formula  symmetry  case  theory  remark  result  observed
OsHBr2Cl4  C2/m, no. 12  -  r2SCAN+D3(BJ)  -  maximum atom-resolved spin moment 1.999 μ_B; energy of mixing ΔE_mix (reference states: OsHBr6 and OsHCl6, both in space group C2/m) 4.702 meV atom⁻¹  -
ordered Cd0.875Zn0.125S  Imm2, no. 44  neutral interstitial Li atom (Li_i), 32-atom cell, chemical potentials of the pure elements  HSE06  doubtful: it includes the strain energy of another functional's geometry  defect formation enthalpy ΔHf -0.44 eV  -
Ag2SnSe3  Cmc21  (010) surface, 7.3 Å film  HLE16  -  calculated energy band gap 1.25 eV  bulk Ag2SnSe3 (phase not stated): band gap = 0.81 eV (293 K, photoelectric measurements)
ordered Sn0.5Ge0.5O2(001) surface  C2/m, no. 12  7.4 Å thick layer  SevenNet-0+D3(BJ) (machine-learned potential)  -  surface energy per unit area 0.60 J/m²  -
Al2Ag2Y(110) surface  P4/nmm, no. 129  6.4 Å thick layer  r2SCAN  doubtful  electronic DOS in a window of about ±0.2 eV centered on the Fermi energy 0.634 states/eV per atom  -
CoRhP(100) surface  P4/nmm, no. 129  8.7 Å thick layer  HSE06  -  calculated energy band gap 0.00 eV  -
In2Hf2O7  C2/m  -  LDA  -  calculated energy band gap 2.57 eV  -
AlBaLiF6(11-20) surface  P312, no. 149  7.7 Å thick layer  PBEsol  -  calculated energy band gap 6.04 eV  -
Ga2AuPdSr  Cmme, no. 67  Pt substitutional on Pd (Pt_Pd), 1 of 6 replaced  LDA  -  electronic DOS in a window of about ±0.4 eV centered on the Fermi energy 0.489 states/eV per atom  -
SrLaIr4Ge4  P4/mmm  neutral Ge vacancy (site 1 of 2), 30-atom cell, from the pure elements  r2SCAN+SOC  doubtful: it includes the strain energy of another functional's geometry  defect formation enthalpy ΔHf 2.59 eV  -
Sn2GaAu2(110) surface  Cmc2_1, no. 36  8.1 Å thick layer  PBEsol  -  work function φ 4.22 eV  -
Ga2Pd2LaBa  -  thin (11-20)-oriented layer, film thickness ~9 Å  r2SCAN  -  electronic DOS in a window of about ±0.2 eV centered on the Fermi energy 0.677 states/eV per atom  -
Mo7TaN8  Cm, no. 8  neutral missing Mo atom (V_Mo) (site 1 of 5), 32-atom cell, chemical potentials of the pure elements  MACE-MPA-0 (machine-learned potential)  doubtful  defect formation enthalpy ΔHf 0.89 eV  -
GaNi2Ca  P6_3/mmc, no. 194  -  HSE06  -  electronic DOS in a window of about ±0.4 eV centered on the Fermi energy 0.421 states/eV per atom  -
Hf6CuZn5  Immm  (001) surface, 13.8 Å film  r2SCAN+SOC  doubtful: it includes the strain energy of another functional's geometry  surface energy per unit area 1.92 J/m²  -
Ti3AuH3  Pm-3n  W substituting for Ti, 1 in 12  r2SCAN  -  substitution energy 1.77 eV  -
WRb2F4Cl2  C2/m, no. 12  Se substitutional on Cl (Se_Cl), 1 of 8 replaced  r2SCAN+D3(BJ)  -  electronic DOS in a window of about ±0.4 eV centered on the Fermi energy 0.668 states/eV per atom  -
Sc4PtNi2Au  R-3m  (11-20) surface, 9.1 Å film  HSE06  -  calculated energy band gap 0.00 eV  -
TiAl3-type Pd3Ta  -  Re substitutional on Pd (Re_Pd) (site 2 of 2), 6.67% Re doping  r2SCAN  -  electronic DOS in a window of about ±0.4 eV centered on the Fermi energy 0.520 states/eV per atom  -
MgLaNiAl  Cmc21  (110) surface, 7.9 Å film  HSE06  -  calculated energy band gap 0.00 eV  -
ordered Hf0.25Zr0.5Ti0.25SiO4  P-4m2, no. 115  -  r2SCAN  -  enthalpy of formation -3.38 eV atom⁻¹  -
ordered Sn0.5Ge6.5C  Cm, no. 8  -  HSE06  -  electronic DOS in a window of about ±0.4 eV centered on the Fermi energy 0.066 states/eV per atom  -
In3GaPSb3  P1  neutral In interstitial, 32-atom cell  r2SCAN+D3(BJ)  -  calculated energy gap between occupied and unoccupied states 0.000 eV  -
ordered Zr0.75Ti0.25As(11-20) surface  P3m1, no. 156  3.7 Å thick layer  MACE-MPA-0 (machine-learned potential)  -  surface energy per unit area 1.03 J/m²  -